Computed values

1. the reaction Rh(acac)* + O* → Rh* + CH3C(O)2CHC(CH3)O* on Rh(211), acac: acetylacetonate: harmonic transition-state theory on r²SCAN+rVV10//rev-vdW-DF2 (remark: the same calculation in rev-vdW-DF2 missed its lab check on barriers; the slab's lower magnetic state isn't used) log10 of the forward rate coefficient in s⁻¹ per surface site at 200 °C, for unit coverages of the reactants -4.2, log10 of the forward rate coefficient in s⁻¹ per surface site at 300 °C, for unit coverages of the reactants -1.2, log10 of the forward rate coefficient in s⁻¹ per surface site at 400 °C, for unit coverages of the reactants 0.8, common logarithm of the rate constant of the back reaction in s⁻¹ per site, at 300 °C and unit coverages 6.2
2. monoclinic Al7ScN8 (space group Cm, monoclinic), chromium at the aluminum position (Cr(Al)), ordered compound, not a random alloy, Wyckoff site 2a, 4 × N at d_avg = 1.91 Å: DFT-HSE06 (remark: less sure for a partly filled d or f shell; the host's gap may be too narrow; this method missed its lab check) (−/2−) thermodynamic transition level above the valence band edge 4.72 eV, (−/2−) thermodynamic transition level below the conduction band edge 0.66 eV
3. pseudomorphic Rh on bare θ-TaN(0001), ending in Ta: RPBE (remark: the same calculation in r2SCAN+rVV10 missed its lab check on wetting) formation energy per atom of monolayer 1 relative to the unstrained bulk metal (negative = wetting) -1.23 eV, energy change per atom on transferring metal from its unstrained bulk to monolayer 2 0.63 eV, energy change per atom on transferring metal from its unstrained bulk to monolayer 3 0.19 eV, change in surface free energy from the first ML at 0 K, with the metal chemical potential set to the bulk metal -2.66 J m-2, binding energy per atom of the first monolayer relative to free atoms (positive = bound) 6.22 eV
4. gas-phase reaction GeF2Cl2 → GeFCl2 + F: ωB97M(2)//PBE0-D3(BJ) BDE_298 509.4 kJ mol⁻¹
5. bare Cu(111), reaction [C2H5O]* + HfCp(NMe2)3 → NMe2* + [C2H5O]Hf(C5H5)(NMe2)2 (HfCp(NMe2)3 = (cyclopentadienyl)tris(dimethylamido)hafnium) at a full inhibitor layer of ethanol (bound by EtOH → C2H5O* + ½ H2; 4.7 per nm²), less one molecule per cell,, 1.48 nm² cell: r²SCAN+rVV10 (remark: not checked against measurements) ΔE_rxn (separated reactants → adsorbed products) -1.06 eV, overall reaction energy, separated reactants to separated products -0.17 eV
6. formation of the WO2Cl⁺/Cl⁻ ion pair in electron collisions with free WO2Cl2 molecules: CCSD(T)//ωB97X-D3(BJ) (remark: not checked against measurements; some of this molecule's thresholds have a large triples correction) thermochemical threshold at 0 K 10.47 eV
7. pristine Ru(0001), benzoic acid adsorbed, A = 1.01 nm² per cell: RPBE//r²SCAN+rVV10 (remark: not checked against measurements) molecular adsorption energy (negative if bound) -0.38 eV
8. near-interface Si dangling bond with one O and two Si back-bonds at SiO2-covered Si0.75Ge0.25(001) strained to Si, 0.7 Å into the Si0.75Ge0.25 from interface 2, total charge 0, reaction: Si• + H2O → Si-OH + H: DFT-HSE06 (remark: one path at one site in one model; the released atom ends up bonded, not free; an end point may not be fully relaxed; the path dips below its start; not checked against measurements) energy of reaction (final minus initial state) -0.99 eV